Computed values

crystal; space group; system; functional; remark; result
amorphous Si₂₈B₆P₄O₇₅ (BPSG, 3 B : 2 P : 14 Si); -; reaction P=O + NH3 → P(NH2)-OH of one molecule with one P=O bond, at one 1.45 Å bond picked as typical, with the attacked P bonded to O at 1.45, O at 1.57, O at 1.57 and O at 1.60 Å, and the double bond's O to 1 P, before the molecule comes; r2SCAN+rVV10; the glass is a bond-switching model; "Bader charge of the attacked P 3.74 e; Bader charge of the double bond's O -1.45 e"
amorphous phase of In-Ga-Zn-O with 1:1:4 cation stoichiometry; -; "O atom (neighbours Ga at 1.85 Å (which has 4 O), Zn at 1.93 Å (3 O), Zn at 2.23 Å (4 O), In at 2.37 Å (5 O); 3.3 Å from the defect) at an O vacancy (charge +1; the missing O was bonded to 4 Zn; nearest metals Zn at 1.9 Å, Zn at 1.9 Å, Zn at 2.7 Å, Zn at 2.7 Å and Zn at 3.4 Å)"; r2SCAN meta-GGA; "a learned potential made the glass; it may ionize in a larger cell; this form is never the stable one in HSE06"; "net s spin on the atom (in its PAW sphere) 0.004 electrons; net p spin on the atom (in its PAW sphere) 0.040 electrons"
amorphous Si2N2O with 1.7 NH2, 3.4 OH and 3.4 NH per nm²; -; "F atom (in C5HF6O2, which has no bond to the surface; bonded to C; one of 6 alike) of reacted hexafluoroacetylacetone (enol) (split into C5HF6O2 (with no bond to the surface) and H (on N)), surface concentration Γ = 0.85 nm⁻²"; HSE06 ΔSCF on r2SCAN+rVV10 geometries; "not checked against measurements; one small patch, and a learned potential made the glass; the surface is metastable, as it has a lower form; other products may be lower"; core-level F 1s binding-energy shift (relative to F bonded to C in gaseous Hhfac, 1.34 Å from its heavy neighbour) -2.11 eV
substitutional N on the O site in amorphous Ga-Zn-O (Ga:Zn = 1:2); -; O site with Ga–O = 1.92 Å and Zn–O = 1.96, 1.99, 2.09 Å before defect formation, EF = E_CBM, chemical potentials from ½N₂ and ½O₂; HSE06 (relaxed in HSE06); "a learned potential made the glass; not checked against measurements, and a related check on crystals missed; one site in one model"; "formation energy (charge +1) 5.83 eV; formation energy (charge 0) 4.59 eV; formation energy (charge -1) 3.01 eV"
bare monoclinic HfO2(001); -; ordered monolayer of the phosphonic acid C8H19O3P (R-PO(OH)2 → RPO3H* + H*, R = octyl, H* on a surface anion), 2.53 molecules per nm², 2 per cell; rev-vdW-DF2; "this kind of calculation missed its lab check; protons moved, so the layer isn't quite the equation's product; includes a rearrangement of the surface"; monolayer thickness (from the uncoated surface's top atom to the molecules', not counting H) 6.7 Å
adsorbed N(CH₃)₂ on Si-terminated tetragonal MoSi₂(112); -; -; rev-vdW-DF2; -; "shortest bond from adsorbate N to surface Si 1.73 Å; longest C-H bond length within the adsorbate 1.11 Å; C-N bond length within the adsorbate 1.45 Å"
α-quartz SiO2; P3221; Os on Si's site, charge +1, spin 1/2, about C2 symmetry, nucleus: Si with 4 O at 1.59 to 1.67 Å, 3.15 Å from the atom with the most spin, mean of 2 alike; r2SCAN on HSE06 geometries; -; net spin on the atom (in its Voronoi cell) 0.006 electrons
the reaction Al(C2H5)(acac)* → Al(acac)* + C2H5* on Al/Ni-terminated NiAl(110); -; acac: acetylacetonate; rev-vdW-DF2; -; "Al-C distance in the transition state (breaking bond) 2.84 Å; magnitude of the transition state's imaginary frequency (rigid slab) 81 cm-1; net Bader charge on the adsorbate in the transition state 0.40 e; zero-point correction to the forward barrier -0.01 eV"